Computed values

Q: What does rev-vdW-DF2 + harmonic transition-state theory give for diffusion of subsurface O toward the Si-terminated ZrSi$_2$(021) surface (with c < a < b, 1.6 oxygen atoms per square nanometre, from its most favourable site no deeper than 2.58 Å to its most favourable site on the surface) (remark: not checked against measurements; a lower route may have been missed)?
A: The log₁₀[k(200 °C)/s⁻¹] is 3.6, the log₁₀[k(300 °C)/s⁻¹] is 5.2 and the log₁₀[k(400 °C)/s⁻¹] is 6.4.

Q: What does HSE06 on r2SCAN geometries give for an In atom (bonded to 7 O; to 6 O without the defect; 2.60 Å from the defect) at interstitial H (charge -1; as a hydroxyl; nearest metals In at 2.6 Å, In at 2.7 Å, In at 2.8 Å, In at 2.8 Å and In at 2.9 Å) in amorphous In$_2$O$_3$ (a-In$_2$O$_3$) (remark: such values missed their lab check, which had only other elements; a learned potential made the glass; metals trap two of the electrons, and in HSE06 such forms are almost never as stable as charge +1; includes a lasting rearrangement of the glass)?
A: The QCC C_Q for In-115 is 196 MHz.

Task: estimate the DFT-r2SCAN result for N-decorated O vacancy near the interface of amorphous HfO$_2$ on amorphous InGaZn$_4$O$_7$ (1.8 Å from interface 1 on the amorphous InGaZn$_4$O$_7$ side) (remark: one site in one model; the glass itself may hold the carrier; the defect moves or rebonds away from this site; includes a wider rearrangement of the stack; the same calculation in HSE06 missed its lab check).
Answer: (+5/+4) charge transition level above the VBM of amorphous InGaZn$_4$O$_7$ 0.37 eV

Q: What does r2SCAN+rVV10 give for the reaction NH3 → NH2* + H* (dissociative adsorption) on bare TiN(100) surface (A = 1.16 nm² per surface cell) (remark: not checked against measurements; its electronic state is in doubt)?
A: The energy of adsorption before reaction, with negative values for bound states is -0.93 eV, the energy of reaction, from isolated reactants to product is 0.03 eV and the E$_{rxn}$ at the most stable site found (product vs. separated reactants) is -0.39 eV.

Task: estimate the harmonic transition-state theory on rev-vdW-DF2 result for the reaction Ru(acac)2* + H* → Ru(acac)* + Hacac* on Al/Ru-terminated RuAl(110) (Hacac: acetylacetone (enol), acac: acetylacetonate) (remark: this method missed its lab check on barriers; the saddle is only one stage's, and another may be higher; DFT didn't follow the whole path).
Answer: lg(k$_f$/s⁻¹) at 200 °C, site-normalised, unit coverages -11.1, lg(k$_f$/s⁻¹) at 300 °C, site-normalised, unit coverages -6.8, lg(k$_f$/s⁻¹) at 400 °C, site-normalised, unit coverages -3.8 and log10 of the backward rate constant in site⁻¹ s⁻¹ at 300 °C and unit coverages -2.1

Task: estimate the ωB97M-V//r2SCAN+rVV10 result for the etch step (*NH)3SiF + HF(g) + NH3(g) → (*NH)2SiF2 + *NH2 + NH3(g) (HF breaking the Si-N back bond, with NH3 as the proton's relay; NH in place of three of the site's O neighbours) on hydroxylated α-cristobalite SiO$_2$(101) with 4.9 single silanols per nm² (surface area of 1.63 nm² per cell) (remark: not checked against measurements; a proton is already shared or passed in the adsorbed state).
Answer: ΔE$_{co}$-ads of the two molecules prior to reaction (negative means binding) -1.38 eV

Task: estimate the r2SCAN on r2SCAN+rVV10 geometries result for intact adsorbed CO on bare GaAs(110) surface (adsorbed at an areal density of 0.74/nm²).
Answer: change in vacuum level on adsorption (after minus before) -0.15 eV

Q: What does DD-PBE0 on HSE06 geometries give for an oxygen divacancy (v$_{O}$–v$_{O}$) in beta-Ga$_2$O$_3$ (#12) (charge +1, spin 1/2, on the O site with 3 Ga at a mean 1.91 Å and the O site with 3 Ga at a mean 1.87 Å, about C1 symmetry, nucleus: Ga with 3 O at 1.87 to 1.91 Å and 1 Ga at 2.56 Å, 2.56 Å from the atom with the most spin) (remark: this charge is never the stable one; the isotropic part lacks core polarization)?
A: The ⁶⁹Ga isotropic hyperfine coupling is 885 MHz and the axial hyperfine coupling constant b of ⁶⁹Ga (with A∥ = a + 2b) is 27.5 MHz.

Q: What does optB88-vdW//rev-vdW-DF2 give for SiH$_2$I$_2$/Mo$_3$Si(110) (Si termination, PF$_3$ precoverage 3.7 nm⁻²) (in-plane cell area 1.35 nm²) (remark: the same calculation in rev-vdW-DF2 missed its lab check on clean surfaces; the layer rearranges into a higher form than its reference, and a lower one may exist)?
A: The adsorption energy ΔE$_{ads}$ (exothermic negative) is -0.97 eV.

Q: What does harmonic transition-state theory on rev-vdW-DF2 give for the reaction Ru(CO)4* → Ru(CO)3* + CO* on Ru/Si-terminated CsCl-type RuSi(110) precovered with 6.2 CH3 per nm² (in-plane cell area 0.97 nm²) (remark: this method missed its lab check on clean surfaces' barriers; the surface itself rearranges; the layer rearranges into a higher form than its reference, and a lower one may exist; no saddle, as the path falls straight to the products; may be too fast, as any rise to the separated fragments isn't counted)?
A: The decadic logarithm of the reactive sticking coefficient at 300 °C in the absence of blocking by the layer is 0.0.

Q: What does DFT-HSE06 give for a near-interface Ga dangling bond (three N neighbours) with an extra Cl, Si$_3$N$_4$ on polar-face Al$_{0.25}$Ga$_{0.75}$N (interface 1: metal-face Al$_{0.25}$Ga$_{0.75}$N(0001)/Si$_3$N$_4$, 0.6 Å into Al$_{0.25}$Ga$_{0.75}$N) (remark: one site in one model; the passivant also bonds to other atoms)?
A: The total spin magnetic moment (q = +1) is 1 Bohr magnetons, the shortest bond length of the Cl atom, to Ga, charge state +1 is 2.200 angstrom, the intrinsic atomic orbital (IAO) partial charge of Cl in charge state +1 is -0.16 e and the Hirshfeld spin moment of the N atom carrying the most spin, charge state +1 is 0.62 Bohr magnetons.

Q: What does DD-PBE0 on HSE06 geometries give for a Bi substitutional on Al in corundum (Al2O3) (charge +1, spin 1/2, about C3 symmetry, nucleus: Al with 6 O at 1.80 to 1.98 Å, 2.96 Å from the atom with the most spin, mean of 3 alike)?
A: The aluminum-27 nuclear quadrupole coupling eQV_zz/h is -3.71 MHz and the spin density integrated over the atom's Voronoi cell is -0.002 electrons.

Task: estimate the HSE06 on r2SCAN+rVV10 geometries result for an unsupported 8-cation-layer (101) slab cleaved from ferroelectric o-HfO$_2$ (Pca21) (spontaneous polarization along c, positive termination gains 1 F⁻ and negative termination gains 1 H⁺, both per 36 Å²) (remark: not checked against measurements; the bare film is only metastable).
Answer: E(products) − E(reactants) per pair of charges put on the faces when the bare slab takes up HF -3.543 eV

Task: estimate the LAK on r2SCAN geometries result for ZnTe (F-43m) at a substitutional As doping level of 2.8×10²⁰ cm⁻³ (Te-site dopant fraction x = 1.56%) (periodically repeated neutral impurity, at the pure host's r2SCAN+rVV10 lattice constants, SOC not included) (remark: not checked against measurements).
Answer: energy separation of the L valley from the lowest conduction band minimum in the undoped crystal 0.255 eV and change with doping in the height of the L valley above the conduction band edge 0.009 eV

Task: estimate the DFT-HSE06 result for the Fe-In pair (Fe$_{Ga}$–In$_{Ga}$) in wurtzite GaN (#186) (charge +1, spin 2, about Cs symmetry, nucleus: Ga with 4 N at 1.93 to 1.96 Å, 3.22 Å from the atom with the most spin, mean of 2 alike).
Answer: ⁶⁹Ga quadrupolar coupling constant C$_Q$ 9.23 MHz, η$_Q$ 0.40, spin density integrated over the atom's Voronoi cell 0.012 electrons, PAW-sphere s spin population of the atom 0.003 electrons, atomic p spin population ρ$_p$ (PAW sphere) 0.007 electrons and d-orbital spin population in the atom's PAW sphere 0.003 electrons

Task: estimate the DFT-r2SCAN result for an O atom (bonded to 3 In; to 2 In and 1 Ga without the defect; 3.07 Å from the defect) at interstitial H (charge -1; as a hydroxyl; nearest metals Ga at 2.3 Å, Ga at 2.5 Å, In at 2.5 Å, In at 3.2 Å and In at 3.2 Å) in amorphous In-Ga-O with In:Ga = 1:1 (remark: such values missed their lab check; a learned potential made the glass; metals trap two of the electrons, and in HSE06 such forms are almost never as stable as charge +1; includes a lasting rearrangement of the glass).
Answer: ¹⁷O quadrupole coupling constant (C_Q) 2.44 MHz and asymmetry parameter η of the electric field gradient tensor 0.37

Q: What does optB88-vdW//rev-vdW-DF2 give for the reaction Co(tmeda)Cl* + AlH3Cl* → CoH(tmeda)Cl* + AlH2Cl* on Al/Co-terminated CoAl(110) (tmeda: tetramethylethylenediamine) (remark: the same calculation in rev-vdW-DF2 missed its lab check; a lower minimum lies just before the saddle; only an estimate, as no saddle converged)?
A: The activation energy E$_a$ (reference: reactants adsorbed separately) is 0.02 eV.

Q: What does rev-vdW-DF2 give for the reaction SiHCl3* → SiHCl2* + Cl* on Si-terminated tetragonal MoSi2(112) precovered with 3.6 (Cp) per nm² (in-plane cell area 1.65 nm²) (remark: this method missed its lab check on clean surfaces' barriers; the barrier may be too high, as the path starts above the reactants' lowest state; the layer rearranges into a higher form than its reference, and a lower one may exist; the search may have missed a lower arrangement of the layer; DFT didn't follow the whole path)?
A: The E$_{TS}$ − E$_{IS}$, with the adsorbed reactant as initial state is 1.81 eV and the apparent activation barrier, referenced to the gas-phase reactant is 1.47 eV.

Q: What does LAK on r2SCAN geometries give for an O atom (bonded to 4 Zn; 2.83 Å from the defect) at an O vacancy holding one H (charge -1; as H on metal; the missing O was bonded to 4 Zn; nearest metals Zn at 1.8 Å, Zn at 1.8 Å, Zn at 2.0 Å, Zn at 2.2 Å and Ga at 3.1 Å) in amorphous Ga-Zn-O with Ga:Zn = 1:2 (remark: such values missed their lab check; a learned potential made the glass; it may ionize in a larger cell; metals trap two of the electrons, and in HSE06 such forms are almost never as stable as charge +1)?
A: The ¹⁷O quadrupole coupling constant (C_Q) is 2.54 MHz.

Task: estimate the r2SCAN ΔSCF on r2SCAN+rVV10 geometries result for a C atom (in CH3; bonded to 3 H, and to Si of the surface) of reacted AlMe3 (split into C2H6AlBr (with Br from the slab, with no bond to the surface) and CH3 (on Si)) on Br-terminated Si(100)-(2×1) (one Br per dimer atom) (adsorbed at an areal density of 0.85/nm²) (remark: its lab check passed, but had no case like this; other products may be lower).
Answer: C 1s core-level binding energy (CLBE, from the surface's pre-adsorption vacuum level, aligned to one measured peak) 289.04 eV

Q: What does DFT-r2SCAN give for Ti migration along the Σ5 (210)[001] symmetric tilt grain boundary in fcc Rh (remark: this method missed its lab check)?
A: The diffusion activation energy along [001], including any defect formation is 2.00 eV, the diffusion activation energy along [1-20], including any defect formation is 2.31 eV, the minimum activation energy over directions, referenced to bulk diffusion is -1.72 eV and the activation enthalpy of s·δ·D$_{gb}$ relative to volume diffusion, lowest-energy direction is -1.79 eV.

Task: estimate the DD-PBE0 on HSE06 geometries result for B on Al's site next to interstitial H in wurtzite AlN (P63mc) (charge 0, spin 1/2, about Cs symmetry, nucleus: H with 1 N at 1.02 Å, part of the defect, 1.88 Å from the atom with the most spin) (remark: this charge is never the stable one).
Answer: A$_{iso}$(¹H) 0.83 MHz, axial component b of the ¹H hyperfine tensor (with A∥ = a + 2b) 7.69 MHz and spin density integrated over the atom's Voronoi cell 0.027 electrons

Task: estimate the DFT-r2SCAN result for interstitial O near the interface of amorphous HfO2 on amorphous Al2O3 (5.5 Å into the amorphous Al2O3 from interface 1, bonded to 1 Al + 1 O at charge +1, bonded to 3 Al at charge -2) (remark: one site in one model; the glass itself may hold the carrier; not converged with the cell's size; the same calculation in HSE06 missed its lab check).
Answer: (0/-2) charge transition level above the VBM of amorphous HfO$_2$ 0.90 eV

Q: What does PBE0-D3(BJ)//ωB97X-D3(BJ) give for the gas-phase reaction SiH2I2 + (CH3)2NNH2 → SiH2INHN(CH3)2 + HI?
A: The enthalpy of reaction at 298 K is 14.2 kJ/mol.